Simulation summary

Task: estimate the r²SCAN result for cubic lead scandium tantalum oxide (Fm-3m, cubic).
Answer: conduction-band effective mass 0.29 m_e

Task: estimate the GGA-PBE result for KScO2 (R-3m, rhombohedral) (+0.8% biaxial strain in the (0001) plane) (remark: without LO-TO splitting).
Answer: highest phonon wavenumber at q = 0 (without LO–TO splitting) 499 1/cm

Task: estimate the PBE+D3(BJ) result for TiPtS2Se2 (P2/m, monoclinic) (on the lattice of SnPtS2Se2) (remark: without LO-TO splitting).
Answer: highest phonon wavenumber at q = 0 (without LO–TO splitting) 286 1/cm

Q: What does GGA-PBE give for Pt4SiGe3 (Pm, monoclinic) (-3.6% biaxial strain in the (001) plane)?
A: The largest Si–ligand distance in the first coordination shell is 2.602 Å and the out-of-plane strain normal to (001) is 6.124 %.

Q: What does r²SCAN give for Ca2MgZn3O6 (R3)?
A: The theoretical bandgap is 2.17 eV.

Q: What does PBE+U give for Cs2LiV3F12 (R-3m)?
A: The largest atomic spin magnetic moment is 1.900 Bohr magnetons.

Task: estimate the WC result for WAu (Pm-3m).
Answer: D(E) averaged from about 0.2 eV below to about 0.2 eV above EF 1.268 states/eV per atom and average vF 3.750 10⁵ m/s

Task: estimate the GGA-PBEsol result for NbPBr (P3m1, trigonal).
Answer: D(E) averaged from about 0.2 eV below to about 0.2 eV above EF 0.882 states/eV per atom